Calculated properties

Formula  Symmetry  System  Functional  Defect formation energy [eV]
LaCoIrGe$_2$  I$\bar{4}$m2  neutral La antisite on the Ir site, 25-atom cell, from the pure elements  r²SCAN+rVV10  3.5